Computed values

PBEsol predicts that a W substitutional on Ta (site 1 of 3) in Ta₅Zr₂C₇ (space group P1̄) (1 out of 10) has a lattice constant a of 3.172 Å, a lattice constant b of 5.500 Å, a lattice constant c of 9.526 Å, a mean distance from the doped site to its 6 nearest neighbours of 2.233 Å and a change in volume per atom of -0.537 %.
WC gives the (001) surface of Ruddlesden-Popper Sr2TiO4 (space group I4/mmm) (6.3 Å film) a calculated smallest direct gap of 1.992 eV.